1. BaMgSe2 (P63/mmc): PBEsol harmonic average of the effective mass of holes over crystal directions 0.324 m_e, Hill shear modulus 23.87 GPa, isotropic Young's modulus in the Voigt–Reuss–Hill (VRH) scheme 61.61 GPa, elastic stiffness c11 73.70 GPa, elastic stiffness c12 36.38 GPa
2. Cs3Cu3As2 (R-3m): HSE06 harmonic average of the effective mass of holes over crystal directions 0.887 m_e